[r2SCAN with HSE06 band edges] β-YDS, substitutional Ni on the Y site: charge-state transition level (+/0) referenced to the VBM = 0.86 eV, donor ionization energy (+/0) = 5.74 eV, acceptor ionization energy (0/-) = 1.55 eV, charge-state transition level (0/-) under the CBM = 5.05 eV, charge-state transition level (-/2-) referenced to the VBM = 5.51 eV, charge-state transition level (-/2-) under the CBM = 1.08 eV
[PBE0] monoclinic zirconium oxide (P21/c), substitutional Sr on the Zr site complexed with F at an interstitial site (remark: Sr_Zr–F_i(0) can rearrange into a lower defect; the host may rearrange around Sr_Zr–F_i(0); Sr_Zr–F_i(-1) can rearrange into a lower defect; the host may rearrange around Sr_Zr–F_i(-1); Sr_Zr–F_i can rearrange into a lower defect): acceptor ionization energy (0/-) = 1.08 eV
[HSE06] ThNI (P4/nmm), N on I's site: charge-state transition level (0/2-) referenced to the VBM = 2.53 eV, charge-state transition level (0/2-) under the CBM = 1.18 eV
[r2SCAN with HSE06 band edges] aluminum orthovanadate (C2/m), Al vacancy (remark: further charges may be stable): charge-state transition level (3+/2+) referenced to the VBM = 0.79 eV, charge-state transition level (3+/2+) under the CBM = 3.08 eV, charge-state transition level (2+/+) referenced to the VBM = 1.54 eV, charge-state transition level (2+/+) under the CBM = 2.33 eV, charge-state transition level (+/3-) referenced to the VBM = 1.67 eV, charge-state transition level (+/3-) under the CBM = 2.21 eV
[HSE06] Cd2HgSe3 (Cc), interstitial Cd (remark: further charges may be stable): charge-state transition level (2+/+) referenced to the VBM = 0.91 eV, charge-state transition level (2+/+) under the CBM = 0.02 eV, charge-state transition level (+/0) referenced to the VBM = 0.94 eV, donor ionization energy (+/0) = 0.00 eV
[r2SCAN with HSE06 band edges] cadmium carbodiimide (R-3m), H at an interstitial site: charge-state transition level (+/-) referenced to the VBM = 2.03 eV, charge-state transition level (+/-) under the CBM = 1.60 eV
[HSE06] silicon(IV) sulfide (P21/c), substitutional Al on the Si site (remark: further charges may be stable): acceptor ionization energy (0/-) = 0.70 eV, charge-state transition level (0/-) under the CBM = 3.38 eV
[PBE0] wurtzite AlN (P63mc), Be on Al's site next to Zn on Al's site: charge-state transition level (+/0) referenced to the VBM = 0.49 eV, acceptor ionization energy (0/-) = 1.23 eV, charge-state transition level (-/2-) referenced to the VBM = 2.13 eV
[HSE06] Ag10Si4O13 (P-1), substitutional Sm on the Ag site, site multiplicity 2, Wyckoff letter i, coordinates 0.21, 0.17, 0.56 (remark: further charges may be stable; 4f levels left out): charge-state transition level (2+/+) referenced to the VBM = 1.42 eV, charge-state transition level (2+/+) under the CBM = 0.21 eV, charge-state transition level (+/0) referenced to the VBM = 1.58 eV, donor ionization energy (+/0) = 0.05 eV
[HSE06] LiTlS (P4/nmm), Cl on S's site: charge-state transition level (+/0) referenced to the VBM = 1.51 eV, donor ionization energy (+/0) = 0.00 eV
[HSE06] zirconium(IV) sulfide (P63mc), H at an interstitial site (remark: further charges may be stable): charge-state transition level (+/-) referenced to the VBM = 1.74 eV, charge-state transition level (+/-) under the CBM = 0.04 eV
[HSE06] PbNaB5O9 (P21/c), substitutional Dy on the Na site (remark: further charges may be stable; 4f levels left out): charge-state transition level (2+/+) referenced to the VBM = 4.61 eV, charge-state transition level (2+/+) under the CBM = 1.34 eV, charge-state transition level (+/0) referenced to the VBM = 4.81 eV, donor ionization energy (+/0) = 1.14 eV
[HSE06] cubic boron monoarsenide, antisite As on the B sublattice complexed with substitutional C on the As site (remark: As_B–C_As(0) can rearrange into a lower defect; As_B–C_As can rearrange into a lower defect): acceptor ionization energy (0/-) = 1.61 eV, charge-state transition level (0/-) under the CBM = 0.22 eV
[HSE06] MgCu2O4 (I41/a), substitutional Al on the Mg site: charge-state transition level (+/0) referenced to the VBM = 2.00 eV, donor ionization energy (+/0) = 0.12 eV
[DD-RSH-CAM] ordered Bi2Se1.5S1.5 (Pmc21), H at an interstitial site (remark: further charges may be stable): charge-state transition level (+/-) referenced to the VBM = 1.59 eV, charge-state transition level (+/-) under the CBM = 0.02 eV
[DD-RSH-CAM] carlfriesite (CaTe3O8), O vacancy, on the 8f position with (x, y, z) = (0.1, 0.24, 0.12) (remark: From another starting structure this defect rearranged the whole cell, so a lower form exists, its energies are upper limits, and its levels may be wrong): charge-state transition level (2+/0) referenced to the VBM = 1.87 eV, charge-state transition level (2+/0) under the CBM = 2.79 eV